Simulation summary

[PBEsol] TlYSn2O6 (I-42m): volume = 13 A^3/atom
[PET-MAD-S 1.6 (machine-learned potential)] orthorhombic Ru7Pt3 (Amm2), +1.2% uniaxial deformation along [001]: volume = 14 A^3/atom